DFT results

At the MACE-MPA-0 (machine-learned potential) level, Y₂NiGa (P4/mmm) (remark: without LO-TO splitting) shows a highest-frequency Γ mode without LO–TO splitting of 149 cm^-1.
At the PET-MAD-S 1.6 (machine-learned potential) level, Ge2SnS2Te (I4/mmm) (remark: without LO-TO splitting) shows a highest-frequency Γ mode without LO–TO splitting of 208 cm^-1.
According to GGA-PBEsol, Ba₃Au₂P₄ (C2/m) (remark: without LO-TO splitting) has a highest-frequency Γ mode without LO–TO splitting of 342 cm^-1.
According to r²SCAN, YAu₂Sn₂ (P4/nmm) (remark: without LO-TO splitting) has a highest-frequency Γ mode without LO–TO splitting of 206 cm^-1.